## amorphous HfO2 bearing 6.7 OH groups per square nanometer, surface O atom (bonded to 3 Hf, and to Si of the adsorbate; 2.5 Å below the adsorbate-free surface's top heavy atom) beside intact adsorbed SiH2, coverage 0.84 per nm²
r2SCAN+rVV10 results
remark: one small patch, and a learned potential made the glass; at best metastable, as a reacted form is lower; a bond of the surface opens
shortest bond length O-Hf: 2.07 Å
longest bond length O-Hf: 2.32 Å
bond length O-Si (to the adsorbate): 1.86 Å

## amorphous indium gallium zinc oxide with an atomic ratio of In:Ga:Zn = 1:3:6, O atom (neighbours Ga at 1.83 Å (which has 4 O), Zn at 1.93 Å (4 O), Zn at 1.98 Å (4 O); 2.61 Å from the defect) at interstitial H (charge -1; as H on metal; nearest metals Ga at 1.6 Å, Ga at 2.0 Å, Ga at 2.9 Å, In at 3.0 Å and Zn at 3.3 Å)
HSE06 ΔSCF on r2SCAN geometries results
remark: not checked against measurements; a learned potential made the glass; usually not the lowest form at this charge; without the cell's charged background, about 0.2 eV higher per unit of positive charge
core-level O 1s binding-energy shift (relative to its element's mean in the defect-free film): -0.48 eV

## unmodified platinum (111), ordered monolayer of the carboxylic acid C7H6O2 (R-COOH → RCOO* + ½ H2, R = phenyl), 5 molecules per nm², 2 per cell
r2SCAN+rVV10 on rev-vdW-DF2 geometries results
remark: this kind of calculation missed its lab check; such changes were mostly too negative
change in work function on coating: -2.35 eV

## amorphous gallium-zinc oxide (1:1 Ga:Zn), Zn atom (neighbours O at 1.89, 2.02, 2.06 and 2.15 Å; nearest metal Ga at 2.80 Å; 2.44 Å from the defect) at interstitial H (charge +1; as a hydroxyl; nearest metals Zn at 2.4 Å, Zn at 2.5 Å, Zn at 2.5 Å, Ga at 3.0 Å and Zn at 3.0 Å)
r²SCAN results
remark: not checked against measurements; a learned potential made the glass; without the cell's charged background, about 0.2 eV higher per unit of positive charge; with the core hole its sign may differ
initial-state Zn 1s binding-energy shift (relative to its element's mean in the defect-free film): 0.43 eV
initial-state Zn 1s binding-energy shift (relative to the same atom without the defect): 0.52 eV

## cubic tantalum mononitride [Fm-3m], substrate-free layer, 0.22 nm thick, parallel to the (100) plane, 1 atomic layer, 300 K, current along [011]
RPBE on rescaled r2SCAN geometries results
remark: not checked against measurements
ballistic conductance per width: 4.54 G₀/nm
ballistic conductance per cross-sectional area: 1.59 ×10¹⁵ S/m²
ratio to the bulk's ballistic conductance per area: 0.982
ratio to the bulk's conductivity (at the same constant relaxation time): 0.757
share of the ballistic conductance in the majority spin channel: 52 %

## N2O* → NO* + N* on Ru(0001) precovered with 2.0 CH2CHCHCH2/nm², 1.02 nm² cell
r2SCAN+rVV10//rev-vdW-DF2 results
remark: the same calculation in rev-vdW-DF2 missed its lab check on clean surfaces' barriers
activation barrier from the adsorbed reactant: 0.15 eV
reverse activation barrier from the separately adsorbed products: 2.25 eV
energy of the transition state relative to the gas-phase reactant: -1.52 eV

## Hf–O bond-breaking reaction in the etching of HfO2 by aqueous HF2⁻ with NH4⁺, modeled by the Hf(OH)3-OHf(OH)3 cluster, 3 further explicit waters, etchant at 1 mol/L, its parts already together, a path on which the metal first binds the new group
PBE0-D3(BJ)/SMD//B3LYP-D4 results
remark: this method missed its lab check; the metal has fewer neighbors than in many solids, so may react far more easily than its film; the metal may hold too few waters; ωB97M-V's barriers on metals are below measured ones; forms with a further bridge, which can be much lower, were left out
Gibbs energy barrier at 25 °C (largest rise from the reactants or any minimum reached first): 50.9 kJ/mol
log10 of the Eyring rate per bond in s⁻¹ (25 °C, 1 mol/L of preassociated etchant): 3.9

## Al–F scission step Al(CH3CH(CH2)CH3)2F* → Al(CH3CH(CH2)CH3)2* + F* on the Al-terminated D023 ZrAl3(110) slab
rev-vdW-DF2 results
Al-F distance in the transition state (breaking bond): 3.31 Å
magnitude of the transition state's imaginary frequency (rigid slab): 72 cm-1
net Bader charge on the adsorbate in the transition state: -1.44 e
zero-point correction to the forward barrier: -0.03 eV

## untwisted (0°) bilayer GaSe under in-plane interlayer translation from AbbA BccB to AbbA CaaC, under a vertical pressure of 1 GPa, sites lettered from the bottom, anions in capitals
LDA results
remark: not checked against measurements
lattice constant (fixed at the lone layer's): 3.706 Å
change in the electrostatic potential step (vacuum above minus below): 82.5 mV
switchable 2D polarization (half the magnitude of the change in the vertical dipole per area): 0.365 pC/m
sliding barrier: 24.52 meV per unit cell
sliding barrier per area: 2.061 meV/Å²
peak interlayer shear stress: 489 MPa

## TiO2 (anatase, (101) surface, no adsorbates), ordered monolayer of the phosphonic acid C7H9O3P (R-PO(OH)2 → RPO3H* + H*, R = benzyl, H* on a surface anion), 3.45 molecules per nm², 2 per cell
rev-vdW-DF2 results
remark: not checked against measurements
reaction energy per molecule (from the uncoated surface and the gas, negative if favourable): -2.47 eV
reaction energy per area (from the uncoated surface and the gas, negative if favourable): -8.5 eV/nm²

## unmodified iridium (111), ordered monolayer of the carboxylic acid C12H25NO2 (R-COOH → RCOO* + ½ H2, R = 11-aminoundecyl), 3.93 molecules per nm², 1 per cell
BEEF-vdW on rev-vdW-DF2 geometries results
remark: not checked against measurements
work function of the uncoated surface: 5.71 eV

## reaction MoH2(EtCp)2* → MoH2(cyclo[C(CH2CH2)CHCHCHCH])(EtCp)* + H* on Mo(110) precovered with 9.1 CO per nm², 1.75 nm² cell
optB88-vdW//rev-vdW-DF2 results
remark: the same calculation in rev-vdW-DF2 missed its lab check on clean surfaces' barriers; the barrier may be far too high, as the path may not begin at the reactant's lowest pose
energy of the transition state relative to the gas-phase reactant: -0.34 eV
energy of the transition state less that on the clean surface, both relative to the gas: 3.46 eV

## Sn-doped InAlP2 (P-4m2, 1.4×10²¹ cm⁻³, 12.5% of In sites substituted), ordered alloy, periodic array of neutral dopants, at the undoped r2SCAN lattice, no spin-orbit coupling
HSE06 on r2SCAN geometries results
remark: this method missed its lab check
optical effective mass along c (undoped host with as many electrons in rigid bands): 0.365 m_e
optical effective mass perpendicular to c (undoped host with as many electrons in rigid bands): 0.487 m_e

## pre-reaction complex of the gas-phase protolysis Ga(CH3)3 + CH3SH → Ga(CH3S)(CH3)2 + CH4, singlet
ωB97X-D3(BJ) results
Ga-C distance (bond that the reaction breaks): 1.99 Å
Ga-C Mayer bond order (bond that the reaction breaks): 1.02
H-S distance (bond that the reaction breaks): 1.34 Å
H-S Mayer bond order (bond that the reaction breaks): 0.96
Ga-S distance (bond that the reaction forms): 2.59 Å
Ga-S Mayer bond order (bond that the reaction forms): 0.34

## vanadium-doped R3m InGaZnO4 with a dopant concentration of 1.4×10²¹ cm⁻³ (11.1% of the gallium sites), crystal with Ga and Zn in separate layers, periodic array of neutral dopants, at the undoped r2SCAN lattice, site symmetry m, no spin-orbit coupling
TASK on r2SCAN geometries results
remark: not checked against measurements; another form is close in energy, and other methods may prefer it
calculated mean energy of the majority-spin impurity band in the gap (above the valence band edge): 2.15 eV
calculated bottom of the majority-spin impurity band in the gap (above the valence band edge): 2.13 eV
calculated top of the majority-spin impurity band in the gap (above the valence band edge): 2.16 eV
filling of the majority-spin impurity band in the gap: 100 %
share on V of the majority-spin impurity band in the gap: 83 %
share on V's neighbors of the majority-spin impurity band in the gap: 11 %

## Me-amd adsorbed on Al/Ru-terminated RuAl(110), Me-amd: N,N'-dimethylacetamidinate
optB88-vdW//rev-vdW-DF2 results
remark: the same calculation in rev-vdW-DF2 missed its lab check
formation energy (against CH4(g), NH3(g) and H2(g)): 2.71 eV

## silicon dioxide, primary knock-on oxygen atom, α-quartz structure, bonded to 2 Si, 180-atom cell at 0 K, kicked about 3° off [10-10], 28° from pointing at a bonded neighbour, on a line that passes 0.8 Å from the Si atom 1.4 Å ahead, one trajectory after a recoil of 35.7 eV
r²SCAN results
remark: not checked against measurements
energy stored in the relaxed damage: 5.16 eV

## a single Al adatom on Ag(111) under 3% of biaxial compression
RPBE results
remark: not checked against measurements
hopping diffusion barrier in the easiest direction: 0.044 eV
barrier for exchange with a surface atom: 0.379 eV

## gallium(III) arsenide, magnesium substituting for gallium next to lithium at an interstitial site, charge 0, C2v symmetry, local vibrational mode: the 2nd highest of 6
r²SCAN results
isotope shift of the harmonic wavenumber (⁶Li in place of ⁷Li at the defect's Li): 26.5 cm-1
isotope shift of the harmonic wavenumber (²⁶Mg in place of ²⁴Mg at the defect's Mg): -0.5 cm-1

## added Ag atom in a-Al3O3N, charge 0, mean over cells' lowest sites
r²SCAN results
remark: not checked against measurements; a learned potential made the glass
solution energy (against bulk Ag): 2.96 eV
solution energy (against a free Ag atom): 0.09 eV

## OsSi [Pm-3m], free-standing 1.03 nm thick (100) film, 7 atomic layers, both faces Si-terminated
PBEsol + non-self-consistent spin-orbit coupling on rescaled r2SCAN geometries results
remark: functionals differ widely on its moments
density of states at the Fermi level: 0.694 states/(eV atom)

## gallium(III) nitride, tin substituting for gallium next to a nitrogen vacancy, in its lowest form at each charge
HSE06 results
remark: not checked against measurements
relaxation volume (charge +1, Fermi level at the valence band top): 5.0 Å³
relaxation volume (charge +1, Fermi level at the conduction band bottom): 11.1 Å³
slope of the formation energy with tensile biaxial strain in the (001) plane (charge +1, Fermi level at the valence band top): -97 meV/%
slope of the formation energy with tensile strain under uniaxial stress along [100] (charge +1, Fermi level at the valence band top, minimum over orientations): -73 meV/%
slope of the formation energy with tensile strain under uniaxial stress along [100] (charge +1, Fermi level at the valence band top, maximum over orientations): 21 meV/%

## Zr at the coherent interface of Cu(111) with two sheets of h-BN, one solute atom per 0.66 nm², matched at 1:1 surface cells, rotated by 0°, BN strained by 0.7% and 0.7%
RPBE+D4 results
remark: the same calculation in r2SCAN missed its lab check; an idealized interface, with no sites tried inside the BN
Rice-Wang change in the work of separation per solute atom (negative if embrittling) (solute on the Cu fracture surface): -0.06 eV

## wurtzite AlN in which Zn replaces 4.17% of the cations and O replaces 4.17% of the anions, stress-free, one quasi-random Al46Zn2N46O2 cell, uniform polarization reversal through the layered hexagonal structure
PBEsol results
spontaneous polarization (half the charge switched along c): 132.1 μC/cm²

## antipolar Pbca phase of ZrO2 with 6.25% of the cations replaced by Al, another 3.12% by Si and 1.56% of the O atoms removed for charge compensation, stress-free, one quasi-random Zr29Al2SiO63 cell
r²SCAN results
remark: not checked against measurements; the polar phase is strongly distorted
energy relative to the polar Pca21 phase: 20.0 meV per formula unit

## the reaction Rh(cod)(Cp)* → Rh(cod)* + (Cp)* on Rh(111) precovered with 7.6 O per nm², 1.57 nm² cell, cod: 1,5-cyclooctadiene
r2SCAN+rVV10//rev-vdW-DF2 results
remark: the same calculation in rev-vdW-DF2 missed its lab check on clean surfaces' barriers; the layer has a lower arrangement that the search missed; the energy of spin polarization is rev-vdW-DF2's; the search may have missed a lower arrangement of the layer; the path may rise further; any barrier to entering the layer is left out; only an estimate, as no saddle converged; the slab's lower magnetic state isn't used
energy of the transition state relative to the gas-phase reactant: -0.61 eV

## dimerized Ge(100)-(2×1) with one OH at the same end of every dimer in the row and one H at the opposite end, etch step (*Ge)2(*GeH)Ge(OH) + HF(g) → (*Ge)2GeF(OH) + *GeH2 (HF breaking the Ge-Ge dimer bond), at the Ge that starts bonded to O at 1.80, Ge at 2.44, Ge at 2.45 and Ge at 2.51 Å, whose 2.51 Å bond breaks, 1.28 nm² cell
r2SCAN+rVV10 results
change in the cell's outward dipole (at the transition state, from the surface before the step): -0.10 e Å
Hirshfeld charge of the reacting F atom (at the transition state): -0.16 e
Hirshfeld charge of the reacting H atom (at the transition state): 0.08 e
change in the cell's outward dipole (with the products adsorbed, from the surface before the step): -0.06 e Å

## anatase TiO2 with 1 Be for Ti and 1 W for Ti in 16 formula units, lowest arrangement found, stress-free
r2SCAN+rVV10 results
remark: this method missed its lab check; the rutile cell is partly reconstructed; the rutile cell can't hold a distortion that may lower it; these methods wrongly put other TiO2 phases below rutile
energy relative to the rutile phase: 29.5 meV per formula unit

## Si(OH)3-Si(SiH3)2GeH3 + HF reaction in water (Si-Si cleavage, SiGe cluster model), 3 further explicit waters, etchant at 1 mol/L, associative path
B3LYP-D4/C-PCM results
remark: this method missed its lab check
Gibbs energy rise at 25 °C (between the two points that set ωB97M-V's barrier): 71.8 kJ/mol

## Mo-O bond breaking by H2O in the water-solvated MoO2(OH)-OMoO2OH cluster model of MoO3, 1 further explicit water, in pure water, hydrolysis
r2SCAN-D4/SMD//B3LYP-D4 results
remark: this method missed its lab check; the metal has fewer neighbors than in many solids, so may react far more easily than its film; the metal may hold too few waters; ωB97M-V's barriers on metals are below measured ones; forms with a further bridge, which can be much lower, were left out
Gibbs energy barrier at 25 °C (largest rise from the reactants or any minimum reached first): 24.3 kJ/mol
log10 of the Eyring rate per bond in s⁻¹ (25 °C, in pure water): 8.5

## pristine Si0.5Ge0.5(100) with buckled dimers in a p(2×2) arrangement, O atom (bonded to 2 Si of the surface; one of 3 alike) of reacted O3 (split into 3 × O (on Si)), coverage 0.82 per nm²
HSE06 ΔSCF on r2SCAN+rVV10 geometries results
remark: not checked against measurements; one random arrangement of the alloy; other products may be lower
core-level O 1s binding-energy shift (relative to O bonded to O in gaseous O3): -5.82 eV

## Au adatom on free-standing monolayer WSi2N4
dielectric-dependent range-separated hybrid r2SCAN results
remark: a charge is only barely stable; such values missed their lab check
transition level above valence band (+1/0): 0.12 eV
transition level below conduction band (+1/0): 3.14 eV
transition level relative to the vacuum level (+1/0): -5.67 eV